## Gd3AlO (Pm-3m, no. 221), 155Gd Mössbauer spectroscopy
r2SCAN results
Gd isomer shift relative to the SmPd3 source: 0.41 mm/s
Gd Mössbauer quadrupole coupling constant e²qQ: -4.71 mm/s
electric field gradient V_zz at Gd: -10.7 ×10²¹ V/m²
(V_xx − V_yy)/V_zz at the Gd site: 0.14

## CaGdAl3O7 (P2_1, no. 4), 155Gd Mössbauer spectroscopy
r2SCAN results
Gd isomer shift relative to the SmPd3 source: 0.58 mm/s
Gd Mössbauer quadrupole coupling constant e²qQ: -8.79 mm/s
electric field gradient V_zz at Gd: -20.0 ×10²¹ V/m²
(V_xx − V_yy)/V_zz at the Gd site: 0.25

## GdEr4Al15 (R-3m, no. 166), 155Gd Mössbauer spectroscopy
r2SCAN results
Gd isomer shift relative to the SmPd3 source: 0.47 mm/s
Gd Mössbauer quadrupole coupling constant e²qQ: 3.38 mm/s
electric field gradient V_zz at Gd: 7.69 ×10²¹ V/m²
(V_xx − V_yy)/V_zz at the Gd site: 0.01

## GdCuSnTe3 (Cmcm, no. 63), 155Gd Mössbauer spectroscopy
r²SCAN+rVV10 results
Gd isomer shift relative to the SmPd3 source: 0.56 mm/s
Gd Mössbauer quadrupole coupling constant e²qQ: -2.27 mm/s
electric field gradient V_zz at Gd: -5.16 ×10²¹ V/m²
(V_xx − V_yy)/V_zz at the Gd site: 0.08

## K3GdCl6 (P21/c), 155Gd Mössbauer spectrum
r²SCAN+rVV10 results
Gd isomer shift relative to the SmPd3 source: 0.51 mm/s
Gd Mössbauer quadrupole coupling constant e²qQ: 0.79 mm/s
electric field gradient V_zz at Gd: 1.80 ×10²¹ V/m²
(V_xx − V_yy)/V_zz at the Gd site: 0.79

## GdY7O12 (I212121), 155Gd Mössbauer spectrum
r2SCAN results
Gd isomer shift relative to the SmPd3 source: 0.48 mm/s
Gd Mössbauer quadrupole coupling constant e²qQ: -6.49 mm/s
electric field gradient V_zz at Gd: -14.8 ×10²¹ V/m²
(V_xx − V_yy)/V_zz at the Gd site: 0.53

## CeGdO2Te (I4mm, no. 107), 155Gd Mössbauer spectroscopy
r2SCAN results
Gd isomer shift relative to the SmPd3 source: 0.54 mm/s
Gd Mössbauer quadrupole coupling constant e²qQ: 7.07 mm/s
electric field gradient V_zz at Gd: 16.1 ×10²¹ V/m²
(V_xx − V_yy)/V_zz at the Gd site: 0.04

## GdNi2As2 (I4/mmm), 155Gd Mössbauer spectrum
r2SCAN results
Gd isomer shift relative to the SmPd3 source: 0.68 mm/s
Gd Mössbauer quadrupole coupling constant e²qQ: -1.17 mm/s
electric field gradient V_zz at Gd: -2.65 ×10²¹ V/m²
(V_xx − V_yy)/V_zz at the Gd site: 0.01

## BaGdB12 (P4/mmm), 155Gd Mössbauer spectrum
r2SCAN results
Gd isomer shift relative to the SmPd3 source: 0.87 mm/s
Gd Mössbauer quadrupole coupling constant e²qQ: 0.24 mm/s
electric field gradient V_zz at Gd: 0.54 ×10²¹ V/m²
(V_xx − V_yy)/V_zz at the Gd site: 0.99

## Gd2MgTl (Fm-3m, no. 225), 155Gd Mössbauer spectroscopy
r2SCAN results
Gd isomer shift relative to the SmPd3 source: 0.39 mm/s
Gd Mössbauer quadrupole coupling constant e²qQ: -1.15 mm/s
electric field gradient V_zz at Gd: -2.61 ×10²¹ V/m²
(V_xx − V_yy)/V_zz at the Gd site: 0.00

## GdCrVO6 (Cc, no. 9), 155Gd Mössbauer spectroscopy
r2SCAN results
Gd isomer shift relative to the SmPd3 source: 0.53 mm/s
Gd Mössbauer quadrupole coupling constant e²qQ: 3.49 mm/s
electric field gradient V_zz at Gd: 7.92 ×10²¹ V/m²
(V_xx − V_yy)/V_zz at the Gd site: 0.97

## Tl2GdP2S7 (C2/m, no. 12), 155Gd Mössbauer spectroscopy
r²SCAN+rVV10 results
Gd isomer shift relative to the SmPd3 source: 0.57 mm/s
Gd Mössbauer quadrupole coupling constant e²qQ: -6.31 mm/s
electric field gradient V_zz at Gd: -14.3 ×10²¹ V/m²
(V_xx − V_yy)/V_zz at the Gd site: 0.38

## LiSrGdS3 (C2/m, no. 12), 155Gd Mössbauer spectroscopy
r2SCAN results
Gd isomer shift relative to the SmPd3 source: 0.50 mm/s
Gd Mössbauer quadrupole coupling constant e²qQ: -0.89 mm/s
electric field gradient V_zz at Gd: -2.02 ×10²¹ V/m²
(V_xx − V_yy)/V_zz at the Gd site: 0.54

## KGdTeSe (R3m, no. 160), 155Gd Mössbauer spectroscopy
r²SCAN+rVV10 results
Gd isomer shift relative to the SmPd3 source: 0.53 mm/s
Gd Mössbauer quadrupole coupling constant e²qQ: 0.95 mm/s
electric field gradient V_zz at Gd: 2.15 ×10²¹ V/m²
(V_xx − V_yy)/V_zz at the Gd site: 0.02

## CsGdMnSe3 (Cmcm, no. 63), 155Gd Mössbauer spectroscopy
r²SCAN+rVV10 results
Gd isomer shift relative to the SmPd3 source: 0.52 mm/s
Gd Mössbauer quadrupole coupling constant e²qQ: 2.84 mm/s
electric field gradient V_zz at Gd: 6.45 ×10²¹ V/m²
(V_xx − V_yy)/V_zz at the Gd site: 0.45

## Ba3Gd2O5Br2 (I4/mmm, no. 139), 155Gd Mössbauer spectroscopy
r2SCAN results
Gd isomer shift relative to the SmPd3 source: 0.40 mm/s
Gd Mössbauer quadrupole coupling constant e²qQ: 10.81 mm/s
electric field gradient V_zz at Gd: 24.6 ×10²¹ V/m²
(V_xx − V_yy)/V_zz at the Gd site: 0.00

## PbGdAgSe3 (P2_1/m, no. 11), 155Gd Mössbauer spectroscopy
r²SCAN+rVV10 results
Gd isomer shift relative to the SmPd3 source: 0.52 mm/s
Gd Mössbauer quadrupole coupling constant e²qQ: -1.31 mm/s
electric field gradient V_zz at Gd: -2.97 ×10²¹ V/m²
(V_xx − V_yy)/V_zz at the Gd site: 0.85

## GdY3Au4 (Pm, no. 6), 155Gd Mössbauer spectroscopy
r2SCAN results
Gd isomer shift relative to the SmPd3 source: 0.25 mm/s
Gd Mössbauer quadrupole coupling constant e²qQ: 4.14 mm/s
electric field gradient V_zz at Gd: 9.40 ×10²¹ V/m²
(V_xx − V_yy)/V_zz at the Gd site: 0.43

## Cs2LaGdS4 (P-3m1), 155Gd Mössbauer spectrum
r²SCAN+rVV10 results
Gd isomer shift relative to the SmPd3 source: 0.53 mm/s
Gd Mössbauer quadrupole coupling constant e²qQ: 3.45 mm/s
electric field gradient V_zz at Gd: 7.84 ×10²¹ V/m²
(V_xx − V_yy)/V_zz at the Gd site: 0.00

## KGdBeSe3 (Cmcm, no. 63), 155Gd Mössbauer spectroscopy
r²SCAN+rVV10 results
Gd isomer shift relative to the SmPd3 source: 0.50 mm/s
Gd Mössbauer quadrupole coupling constant e²qQ: 3.69 mm/s
electric field gradient V_zz at Gd: 8.39 ×10²¹ V/m²
(V_xx − V_yy)/V_zz at the Gd site: 0.27

## Gd3SiI3 (I4_132, no. 214), 155Gd Mössbauer spectroscopy
r²SCAN+rVV10 results
Gd isomer shift relative to the SmPd3 source: 0.55 mm/s

## RbK2GdNb2O8 (P-3m1, no. 164), 155Gd Mössbauer spectroscopy
r2SCAN results
Gd isomer shift relative to the SmPd3 source: 0.50 mm/s
Gd Mössbauer quadrupole coupling constant e²qQ: -3.10 mm/s
electric field gradient V_zz at Gd: -7.04 ×10²¹ V/m²
(V_xx − V_yy)/V_zz at the Gd site: 0.00

## GdLuCu2O2Te2 (P4mm), 155Gd Mössbauer spectrum
r2SCAN results
Gd isomer shift relative to the SmPd3 source: 0.54 mm/s
Gd Mössbauer quadrupole coupling constant e²qQ: 6.05 mm/s
electric field gradient V_zz at Gd: 13.7 ×10²¹ V/m²
(V_xx − V_yy)/V_zz at the Gd site: 0.00

## GdY3S6 (P21/m), 155Gd Mössbauer spectrum
r2SCAN results
Gd isomer shift relative to the SmPd3 source: 0.61 mm/s
Gd Mössbauer quadrupole coupling constant e²qQ: -1.64 mm/s
electric field gradient V_zz at Gd: -3.73 ×10²¹ V/m²
(V_xx − V_yy)/V_zz at the Gd site: 0.88

## TlGdS2 (R-3m, no. 166), 155Gd Mössbauer spectroscopy
r²SCAN+rVV10 results
Gd isomer shift relative to the SmPd3 source: 0.51 mm/s
Gd Mössbauer quadrupole coupling constant e²qQ: 1.84 mm/s
electric field gradient V_zz at Gd: 4.18 ×10²¹ V/m²
(V_xx − V_yy)/V_zz at the Gd site: 0.03

## GdIn3S6 (P2_1/m, no. 11), 155Gd Mössbauer spectroscopy
r2SCAN results
Gd isomer shift relative to the SmPd3 source: 0.58 mm/s
Gd Mössbauer quadrupole coupling constant e²qQ: 2.31 mm/s
electric field gradient V_zz at Gd: 5.26 ×10²¹ V/m²
(V_xx − V_yy)/V_zz at the Gd site: 0.67

## CsGdS4 (P4/nbm, no. 125), 155Gd Mössbauer spectroscopy
r²SCAN+rVV10 results
Gd isomer shift relative to the SmPd3 source: 0.57 mm/s
Gd Mössbauer quadrupole coupling constant e²qQ: 1.66 mm/s
electric field gradient V_zz at Gd: 3.77 ×10²¹ V/m²
(V_xx − V_yy)/V_zz at the Gd site: 0.00

## Gd2US5 (Pnma, no. 62), 155Gd Mössbauer spectroscopy
r2SCAN results
Gd isomer shift relative to the SmPd3 source: 0.64 mm/s
Gd Mössbauer quadrupole coupling constant e²qQ: 3.57 mm/s
electric field gradient V_zz at Gd: 8.11 ×10²¹ V/m²
(V_xx − V_yy)/V_zz at the Gd site: 0.77

## Gd2AlGe6 (C2/m, no. 12), 155Gd Mössbauer spectroscopy
r2SCAN results
Gd isomer shift relative to the SmPd3 source: 0.66 mm/s
Gd Mössbauer quadrupole coupling constant e²qQ: 1.78 mm/s
electric field gradient V_zz at Gd: 4.05 ×10²¹ V/m²
(V_xx − V_yy)/V_zz at the Gd site: 0.87

## GdYb2VO6 (C2/m, no. 12), 155Gd Mössbauer spectroscopy
r2SCAN results
Gd isomer shift relative to the SmPd3 source: 0.41 mm/s
Gd Mössbauer quadrupole coupling constant e²qQ: -7.27 mm/s
electric field gradient V_zz at Gd: -16.5 ×10²¹ V/m²
(V_xx − V_yy)/V_zz at the Gd site: 0.93

## PbGdAuTe3 (Cmcm, no. 63), 155Gd Mössbauer spectroscopy
r²SCAN+rVV10 results
Gd isomer shift relative to the SmPd3 source: 0.60 mm/s
Gd Mössbauer quadrupole coupling constant e²qQ: -2.79 mm/s
electric field gradient V_zz at Gd: -6.33 ×10²¹ V/m²
(V_xx − V_yy)/V_zz at the Gd site: 0.55

## melilite-type Gd2Be2GeO7, 155Gd Mössbauer spectroscopy
r2SCAN results
Gd isomer shift relative to the SmPd3 source: 0.57 mm/s
Gd Mössbauer quadrupole coupling constant e²qQ: -10.28 mm/s
electric field gradient V_zz at Gd: -23.4 ×10²¹ V/m²
(V_xx − V_yy)/V_zz at the Gd site: 0.01